According to r2SCAN, orthorhombic Ta<sub>2</sub>NbO<sub>6</sub> (Immm) has a mass per unit volume of 7.68 g cm⁻³, an energy relative to competing phases of 18 meV atom⁻¹ and a cohesive energy per atom of 7.25 eV per atom.
At the r2SCAN level, cubic Cs<sub>2</sub>AgScF<sub>6</sub> (Fm-3m) shows a mass per unit volume of 4.90 g cm⁻³, an energy relative to competing phases of -21 meV atom⁻¹ and a cohesive energy per atom of 4.57 eV per atom.